Q: What does BEEF-vdW give for a (100)-oriented tetragonal BiLaO₂Te surface in No. 107 (4.0 Å film)?
A: The ionization energy is 4.65 eV.

Task: estimate the DFT (PBEsol) result for a Sb-for-As substitution in hexagonal AsPb₃Zr₅ in No. 193 (1 in 4).
Answer: electronic density of states near the Fermi level (within about 0.4 eV) 0.512 states/eV per atom

Task: estimate the MS-PBEl result for a Br-for-O substitution (site 3 of 5) in triclinic Cr₂H₄K₂MgO₁₀ in No. 2 (1 in 20) (remark: doubtful: it includes the strain energy of another functional's geometry).
Answer: substitution energy 2.06 eV

Task: estimate the hybrid DFT (HSE06) result for orthorhombic Ca₃Cd₄ in No. 71.
Answer: cell volume per atom 29.0 Å3/atom

Task: estimate the DFT (PBEsol) result for Sr4SiGeO8 in Pc.
Answer: mixing enthalpy with respect to P21/c Sr₂SiO₄ and P21/c Sr₂GeO₄ 4.170 meV/atom

Q: What does DFT (r2SCAN) give for a neutral I-site vacancy (next to 1 Ga, 3 In and 2 Na) in monoclinic GaI₄In₂Na in No. 10 (32-atom cell)?
A: The average outward displacement of the defect's nearest neighbors is -0.145 angstrom and the maximum displacement of a host atom from its unrelaxed position is 0.620 angstrom.

Q: What does r²SCAN-L give for a neutral Mg-site vacancy (site 2 of 3) in tetragonal CaMg₆O₈V in No. 123 (32-atom cell)?
A: The net spin magnetisation per cell is 4 μB and the largest single-site spin moment (m_max) is 1.806 μB.

Q: What does MACE-MPA-0 (machine-learned potential) give for a (10-10)-oriented hexagonal BaCu₂In surface in No. 194 (3.9 Å film)?
A: The surface energy per unit area is 0.78 J m-2.

Q: What does r²SCAN+rVV10 give for a Re-for-Ge substitution in CuAl2-type iron digermanide (1 in 16)?
A: The electronic density of states near the Fermi level (within about 0.4 eV) is 0.431 states/eV per atom, the spin polarisation in the vicinity of the Fermi level is -1.83 %, the net spin magnetisation per cell is 14.63 μB and the largest single-site spin moment (m_max) is 2.044 μB.

Q: What does DD-r²SCANH give for a Cr-for-Mn substitution in monoclinic Cl₂Mn₂S in No. 12 (1 in 12) (remark: doubtful)?
A: The theoretical largest energy gap near the Fermi level is 2.901 eV.

Task: estimate the DFT (r2SCAN) result for a Pt-for-Ag substitution in monoclinic Ag₂Au₆Zn₃ in No. 12 (1 in 6).
Answer: mean dopant-site bond length (CN = 12) 2.824 angstrom and relative change in volume per atom -0.170 %

Q: What does MACE-MPA-0 (machine-learned potential) give for hexagonal Bi₂GaTa₃Zr₃ in No. 189?
A: The E_form is -0.18 eV/atom.

Task: estimate the DFT (PBEsol) result for orthorhombic Co₃Cu₄ in No. 44 (remark: without LO-TO splitting).
Answer: top zone-centre optical mode 281 cm-1

Q: What does DFT (r2SCAN) give for a Zr-for-Ta substitution in cubic K₄NbO₁₂Ta₃ in No. 229 (1 in 6) (remark: doubtful)?
A: The net spin magnetisation per cell is 0.329 μB and the largest single-site spin moment (m_max) is 0.034 μB.

Q: What does hybrid DFT (HSE06) give for Te substituting for I (site 2 of 3) in La6Ge3I5 in P-1 (1 in 10)?
A: The electronic density of states near the Fermi level (within about 0.4 eV) is 0.155 states/eV per atom.

Task: estimate the MACE-MPA-0 (machine-learned potential) result for tetragonal Lu₂O₈PSb in No. 111.
Answer: E_form -2.75 eV/atom

Q: What does DFT (PBEsol) give for the (100) surface of Hf2Rh2In in P4/mbm (3.8 Å film)?
A: The surface energy per unit area is 1.95 J m-2.

Q: What does DFT (r2SCAN) give for a (110)-oriented tetragonal Ag₃Ti₂ surface in No. 129 (4.7 Å film)?
A: The theoretical energy band gap is 0.00 eV.

Q: What does hybrid DFT (HSE06) give for a (11-20)-oriented rhombohedral CMn₂Zn surface in No. 166 (4.2 Å film)?
A: The theoretical energy band gap is 0.00 eV.

Q: What does DFT (r2SCAN) give for monoclinic CMo₂N₃Nb₂ in No. 10?
A: The minimum interatomic distance is 2.166 angstrom.

Q: What does PET-OMat-S (machine-learned potential) give for an In-for-Zn substitution in anti-bixbyite trizinc dinitride (1 in 24)?
A: The substitution energy is 0.84 eV.

Task: estimate the PBEsol+SOC result for a (100)-oriented tetragonal MnRbSe₂ surface in No. 119 (5.9 Å film).
Answer: surface energy per unit area 0.46 J m-2

Q: What does rVV10 give for a neutral S-site vacancy (site 1 of 5) in trigonal Pt₄S₁₀Ti in No. 164 (45-atom cell, from the pure elements)?
A: The E_f is 2.03 eV.

Q: What does DFT (PBEsol) give for a Bi-for-Te substitution in monoclinic GaS₂SbTe in No. 9 (1 in 6) (remark: doubtful)?
A: The theoretical largest energy gap near the Fermi level is 0.623 eV.

Q: What does r²SCAN+SOC give for the (001) surface of Ta3Al in Cmcm (9.3 Å film)?
A: The surface energy per unit area is 2.46 J m-2.

Q: What does DFT (r2SCAN) give for tetragonal InMg₃Zn₂ in No. 123?
A: The E_form is -0.08 eV/atom.

Task: estimate the vdW-DF-cx result for a neutral Ni vacancy (5-fold site) in Sr2RhNi3Sb4 in P-4m2 (30-atom cell).
Answer: electronic density of states near the Fermi level (within about 0.4 eV) 0.634 states/eV per atom

Q: What does DFT-LDA give for tetragonal As₂Mg₂Pt₅ in No. 123 (remark: doubtful: it includes the strain energy of another functional's geometry)?
A: The E_form is -0.44 eV/atom.

Task: estimate the DFT-LDA result for a (100)-oriented tetragonal FeHf₄ surface in No. 87 (7.7 Å film) (remark: doubtful: it includes the strain energy of another functional's geometry).
Answer: surface energy per unit area 2.33 J m-2

Task: estimate the DFT (PBEsol) result for a thin (11-20)-oriented layer of AgPt₂ (about 12 Å thick ({110} on the underlying cubic axes), with Cu for the outermost Ag).
Answer: electronic density of states near the Fermi level (within about 0.2 eV) 1.184 states/eV per atom

Task: estimate the DFT (r2SCAN) result for a (11-20)-oriented hexagonal CuGaU surface in No. 194 (4.6 Å film).
Answer: electron work function 3.84 eV

Q: What does DFT (r2SCAN) give for tetragonal AlAuTa in No. 129?
A: The E_form is -0.26 eV/atom.